Simulation summary

θ-Ni2Si by DFT-PBEsol => D_calc 7.58 g/cm^3, decomposition energy ΔE_d (compound minus competing phases) 47 meV atom⁻¹, Fermi-level density of states 0.58 per eV per atom; vs experiment: density = 7.91 g/cm³ (θ, hexagonal, high-temperature)